{"compound": "ordered Hf0.25Ti0.75O2", "space_group": "Amm2, orthorhombic", "method": "r2SCAN", "reciprocal of the direction-averaged inverse hole effective mass [m_e]": 1.513, "largest normal-mode wavenumber at the simulation cell's Brillouin-zone center [cm⁻¹]": 787.7}
{"compound": "ordered Sb2Se1.5Te1.5", "space_group": "P2/m, monoclinic", "system": "nanosheet, layer number N = 1", "method": "rev-vdW-DF2", "remark": "doubtful: the gap is so narrow that the bands may be inverted", "reciprocal of the direction-averaged inverse hole effective mass [m_e]": 0.203}
{"compound": "GeCrTe3", "system": "nanosheet", "method": "PBE", "reciprocal of the direction-averaged inverse hole effective mass [m_e]": 0.189, "maximum site-projected spin moment [μ_B]": 2.854}
{"compound": "4H-PbI2", "space_group": "P63mc", "system": "sheet, 1 layer", "method": "GLLB-SC", "reciprocal of the direction-averaged inverse hole effective mass [m_e]": 1.256}